the reaction Mo(OH)* → MoO* + H* on Mo(111); rev-vdW-DF2 (remark: this method missed its lab check); transition-state energy relative to the adsorbed reactant 1.02 eV
CH3OH(a) → CH3(a) + OH(a) on the rhodium (211) surface; RPBE//rev-vdW-DF2 (remark: a lower path, on which other bonds change too, may exist); transition-state energy relative to the adsorbed reactant 1.60 eV; transition-state energy referenced to the vapour-phase reactant 1.39 eV
elementary step CH3C(C)CHCCH3* + * → CH3C(C)CHCCH2* + H* on Ru(0001); RPBE//rev-vdW-DF2; transition-state energy relative to the adsorbed reactant 0.41 eV
elementary step H2O* + * → OH* + H* on Ir(111); optB88-vdW//rev-vdW-DF2 (remark: the same calculation in rev-vdW-DF2 missed its lab check); transition-state energy relative to the adsorbed reactant 0.81 eV; transition-state energy referenced to the vapour-phase reactant 0.28 eV